Simulation summary

1. Pt4Se5Te3 in P3m1, No. 156, Te-site Bi (site 1 of 3), 1 in 9: MACE-MPA-0 (machine-learned potential) (remark: doubtful: it includes the strain energy of another functional's geometry) substitution energy 0.20 eV
2. AlCdInO4 in R3m, No. 160, Al-site Si, 1 in 4: PBEsol substitution energy 1.16 eV
3. gold sesquioxide in Fdd2, No. 43, O-site Cl (2-fold site), 1 in 18: PBEsol (remark: doubtful) substitution energy 0.93 eV
4. HfN2Zr in P4/mmm, No. 123, N-site H (next to 2 Hf and 4 Zr), 1 in 16: PBEsol (remark: doubtful) substitution energy 2.76 eV
5. Pb2Sn4S3Se3 in Pm, P substituting for Se (site 1 of 3), 1 in 6: PBE (remark: doubtful: it includes the strain energy of another functional's geometry) substitution energy 1.20 eV
6. GePt2Si in Pmc21, No. 26, Pt-site Fe (next to 4 Ge, 4 Pt and 2 Si), 1 in 16: PET-OMat-S (machine-learned potential) substitution energy 0.56 eV
7. Ba5Sn3 in Fmmm, No. 69, Sn-site As (8-fold site), 1 in 12: MACE-MPA-0 (machine-learned potential) substitution energy -0.82 eV
8. Al4S2SeTe in P3m1, No. 156, S-site P (site 1 of 2), 1 in 8: PBE+D4 (remark: doubtful: it includes the strain energy of another functional's geometry) substitution energy 1.95 eV
9. NaLiHg in P-6m2, Ag substituting for Li, 1 in 12: PBEsol (remark: doubtful: it includes the strain energy of another functional's geometry) substitution energy 0.19 eV
10. sinoite (disilicon dinitride oxide), Si-site Al, 1 in 12: PET-OMat-S (machine-learned potential) (remark: doubtful: the cell isn't fully relaxed) substitution energy 0.56 eV
11. Co3NiSi8 in P-1, As substituting for Si (next to 2 Co and 2 Ni), 1 in 24: MACE-MPA-0 (machine-learned potential) substitution energy 0.97 eV
12. CuPt-ordered InGaAs2 in R3m, Sn substituting for Ga, 1 in 7: PBE (remark: doubtful: it includes the strain energy of another functional's geometry) substitution energy 0.85 eV
13. Al4CuNi3 in P4/mmm, No. 123, Ni-site Pt (site 2 of 3), 1 in 12: PBE (remark: doubtful: it includes the strain energy of another functional's geometry) substitution energy -0.66 eV
14. paraelectric antimony sulphoiodide in Pnma, No. 62, I-site Se, 1 in 8: MACE-MPA-0+D3(BJ) (machine-learned potential) substitution energy 1.19 eV
15. Si6CGe5 in Cm, Al substituting for Si (site 3 of 6), 1 in 18: PET-OMat-S (machine-learned potential) substitution energy 0.24 eV
16. S2Sb6Se3Te4 in P1, No. 1, Te-site I (site 4 of 4), 1 in 8: PBE+D3(BJ) (remark: doubtful) substitution energy -0.06 eV